DFT results

La2Al7 (P-3m1); r²SCAN; shear elastic modulus 47 GPa; modulus of elasticity 116 GPa
strontium tantalum oxide Sr3Ta2O7 (I4/mmm); PBEsol; shear elastic modulus 74 GPa; modulus of elasticity 192 GPa
lead gallium oxide PbGa4O7 (Pmn2_1); r²SCAN; shear elastic modulus 21 GPa; modulus of elasticity 53 GPa
Ta-Mn-Al compound TaMnAl (Imma); r²SCAN; shear elastic modulus 128 GPa; modulus of elasticity 298 GPa